Q: What does PBEsol give for GaAl2N3 (I-4m2, #119) (uniaxial strain ∥ [001]: -1.5%)?
A: The static dielectric constant is 9.0.

Task: estimate the r2SCAN result for BaO4Br2 (Ccce, #68).
Answer: static dielectric constant 6.1

Q: What does PBEsol give for BeZnSe2 (Cm, #8)?
A: The static dielectric constant is 9.1.

Q: What does r2SCAN give for pyrite-type GeN2 (under biaxial strain of +1.5% in the (001) plane)?
A: The static dielectric constant is 15.8.

Task: estimate the PBEsol result for Ag2ScBO4 (I-4, #82) (strained +3.6% in shear between [100] and [001]).
Answer: static dielectric constant 11.1

Task: estimate the r2SCAN result for hexagonal ZnSe (uniaxial ε_[11-20] = +1%, ε_⊥ = 0).
Answer: static dielectric constant 9.4
Measurements on unstrained ZnSe (F-43m) find a static permittivity of 9.1 (clamped).

Q: What does PBEsol give for LaMoN3 (Cmcm, #63) (remark: doubtful)?
A: The static dielectric constant is 27.6.

Q: What does PBEsol give for IrRhP2S2 (P21, #4)?
A: The static dielectric constant is 19.2.

Q: What does r2SCAN+D4 give for SrZnO2 (R-3m, #166)?
A: The static dielectric constant is 6.5.

Q: What does PBEsol give for Rb2GeF2Cl4 (I4/mmm)?
A: The static dielectric constant is 7.3.

Task: estimate the r2SCAN+D3(BJ) result for Li2ZnBr4 (P-42m).
Answer: static dielectric constant 4.9

Task: estimate the r2SCAN result for InMoO4F (C2/m, #12) (uniaxial strain ∥ [001]: +1.5%).
Answer: static dielectric constant 5.9